According to transition-state theory on ωB97M-V//r2SCAN+rVV10, MoO2Cl2 adsorbed on a full inhibitor layer of trimethoxy(propyl)silane (bound by Si(nPr)(OMe)3 + H* → SiC5H13O2* + CH4O; 1.6 per nm²), less one molecule per cell, on amorphous Ta2O5 with 4.7 OH per nm² (1.27 nm² cell, gas at 10 Pa) (remark: not checked against measurements; one patch of a glass that a learned potential made; the slab has a lower form; with estimated vibrations) has a log10 of the fractional coverage of physisorbed or chemisorbed intact molecules in equilibrium with the gas at 400 °C, not counting reactions of -4.8.
At the r2SCAN level, the (21-31) twin boundary in WC-type TaN shows a largest interstitial site radius, taken to the nearest atomic centre rather than the atom's surface of 2.03 Å.
At the B3LYP-D4/C-PCM with no outer waters level, the aqueous species Ga(C7H5O2)(H2O)5²⁺ (octahedral, singlet, ligand bound by 1 carboxyl O; ligand, in any protonation state: benzoate) shows an O–H distance for the bond involving the most positive hydrogen atom of 0.974 Å, a ZPVE of 606.8 kJ mol⁻¹ and a coordination number of the Ga center of 6.
At the ωB97M-V//r2SCAN+rVV10 level, SiHCl3 adsorbed on the bare a-InGaZnO4 surface (a = amorphous) (intact molecule, surface coverage 0.86 nm^-2) (remark: not checked against measurements; partly dissociated, with a bond stretched by over 18%; one small patch, and a learned potential made the glass; at best metastable, as a reacted form is lower in r2SCAN+rVV10) shows an adsorbate binding energy E_b (more negative = stronger binding) of -1.40 eV.
At the r2SCAN level, polar orthorhombic (Pca21) Hf0.5Zr0.5O2 with Ca on 6.25% of the cation sites and Nb on 12.5% of the cation sites (stress-free, one quasi-random Hf13Zr13Nb4Ca2O64 cell) (remark: not checked against measurements) shows a computed E_gap (counting any defect levels) of 3.39 eV.
At the optB88-vdW//rev-vdW-DF2 level, Ru(Me-amd)2(CO)2 adsorbed on Ru(0001) precovered with 12.6 Si per nm² (1.59 nm² cell, Me-amd: N,N'-dimethylacetamidinate) (remark: the same calculation in rev-vdW-DF2 missed its lab check on clean surfaces; the surface itself rearranges; an adsorbed state may be short-lived; the layer has a lower arrangement that the search missed; the search may have missed a lower arrangement of the layer; it binds differently on the clean surface) shows a change in adsorbate binding energy from the clean surface (positive = weakened, negative = strengthened) of 2.37 eV.
At the rev-vdW-DF2 level, the cleavage of adsorbed SiClOCH(CH2N(CH3)2)(CH3) into surface-bound 1-dimethylamino-2-propoxide and SiCl on the silicon-terminated (111) face of NiSi2 (dmap: 1-dimethylamino-2-propoxide) shows an O-Si separation at the saddle point for the dissociating bond of 2.43 Å, a magnitude of the imaginary frequency at the transition state in the rigid-slab approximation of 128 cm-1, a transition-state net Bader charge of the adsorbate of -0.80 e and a change in forward activation energy on including zero-point energy of -0.01 eV.
At the r2SCAN level, an extra Cl atom in amorphous MoN (in one cell, at the most stable site, with nearby atoms Mo 2.38, Mo 2.41, Mo 2.49, N 2.61, N 2.71 Å away) (remark: a most stable site has a host atom moved to another place, and a lower one may have been missed; a learned potential made the glass) shows a chlorine vibrational wavenumber in the fixed host (lowest of three modes) of 184 cm-1, a frequency of the second-lowest of the three chlorine vibrational modes with the host held fixed of 269 cm-1 and a chlorine vibrational wavenumber in the fixed host (highest of three modes) of 398 cm-1.